At the r2SCAN meta-GGA level, the (100) surface plane of tetragonal intermetallic Y₂Pt₂Sn [P4/mbm] (7.6 Å film) shows a γ_surf of 1.45 J/m^2.
According to r2SCAN meta-GGA, the (112̄0) surface plane of rhombohedral lithium gold hydride (LiAuH₂) [R3̄m] (11.0 Å film) has a γ_surf of 0.39 J/m^2.
According to PET-OMat-S (machine-learned potential), the (010) surface plane of monoclinic Y₆CSe₃S₂ [C2/m] (5.8 Å film) has a γ_surf of 0.77 J/m^2.
According to DFT (PBEsol), the (100) surface plane of orthorhombic lutetium scandium oxide (LuScO₃) [Pnma] (5.6 Å film) has a γ_surf of 1.41 J/m^2.
According to r2SCAN meta-GGA, the (010) surface plane of orthorhombic niobium cobalt boride (NbCoB₂) [Pnma] (4.7 Å film) has a γ_surf of 3.36 J/m^2.
At the HSE06 hybrid DFT level, the (11-20) surface of Ti3MoC3N [R3m] (4.5 Å film) (remark: doubtful: it includes the strain energy of another functional's geometry) shows a γ_surf of 3.47 J/m^2.
At the DFT (PBEsol) level, the (110) surface plane of monoclinic intermetallic Sc₅Co [C2/m] (12.4 Å film) shows a γ_surf of 1.54 J/m^2.
At the r2SCAN meta-GGA level, the (100) surface of Ba2MgF6 [I4/mmm] (4.0 Å film) shows a γ_surf of 0.47 J/m^2.
According to CHGNet 0.3.0 (machine-learned potential), the (110) surface of Ni2MnIn [Fm-3m] (4.2 Å film) has a γ_surf of 0.77 J/m^2.
According to PET-OMat-S (machine-learned potential), the (001) surface plane of monoclinic intermetallic Mn₅Fe₂ [C2/c] (9.4 Å film) has a γ_surf of 2.98 J/m^2.
According to MACE-MPA-0 (machine-learned potential), the (001) surface plane of tetragonal tantalum titanium oxide (Ta₂TiO₆) [P4₂/mnm] (17.8 Å film) has a γ_surf of 1.17 J/m^2.
According to HSE06 hybrid DFT, the (100) surface plane of tetragonal barium gold germanide (BaAu₃Ge) [I4mm] (9.5 Å film) (remark: doubtful: it includes the strain energy of another functional's geometry) has a γ_surf of 0.63 J/m^2.
According to MS-B86bl, the (100) surface plane of tetragonal ThRh₂B₂C [I4/mmm] (3.8 Å film) (remark: doubtful: it includes the strain energy of another functional's geometry) has a γ_surf of 2.11 J/m^2.
According to HSE06 hybrid DFT, the (010) surface plane of orthorhombic barium tin sulfide (BaSnS₃) [Pnma] (5.9 Å film) has a γ_surf of 0.36 J/m^2.
According to PET-OMAD-S (machine-learned potential), the (110) surface plane of cubic intermetallic ZrPtCuAl [F4̄3m] (4.5 Å film) has a γ_surf of 1.55 J/m^2.
According to SevenNet-0 (machine-learned potential), the (110) surface plane of tetragonal scandium titanium arsenide (Sc₂TiAs₃) [I4/mmm] (5.3 Å film) has a γ_surf of 0.53 J/m^2.
According to DFT (PBEsol), the (100) surface plane of tetragonal titanium molybdenum nitride (Ti₂Mo₂N₃) [I4/mmm] (10.5 Å film) has a γ_surf of 1.90 J/m^2.
At the r2SCAN meta-GGA level, the (100) surface plane of tetragonal hafnium tantalum germanide (HfTaGe) [P4/nmm] (9.5 Å film) shows a γ_surf of 2.45 J/m^2.
According to BEEF-vdW, the (100) surface plane of triclinic KHSe₃ [P1̄] (12.6 Å film) (remark: doubtful: it includes the strain energy of another functional's geometry) has a γ_surf of 0.18 J/m^2.
At the PET-MAD-S 1.6 (machine-learned potential) level, the (110) surface of Mg2NbPd3 [P4/mmm] (10.3 Å film) shows a γ_surf of 1.57 J/m^2.
According to DFT (PBEsol), the (100) surface of MgYAl4 [Immm] (8.9 Å film) has a γ_surf of 1.19 J/m^2.
According to vdW-DF3-opt1, the (001) surface plane of monoclinic nickel aluminum phosphide (Ni₂AlP) [P2₁/c] (7.8 Å film) (remark: doubtful: it includes the strain energy of another functional's geometry) has a γ_surf of 2.15 J/m^2.
According to r2SCAN+D4, the (11-20) surface of InAuSb2 [P3m1] (6.4 Å film) (remark: doubtful: it includes the strain energy of another functional's geometry) has a γ_surf of 0.34 J/m^2.
According to r2SCAN meta-GGA, the (110) surface of TaPd [P4/mmm] (5.9 Å film) has a γ_surf of 2.44 J/m^2.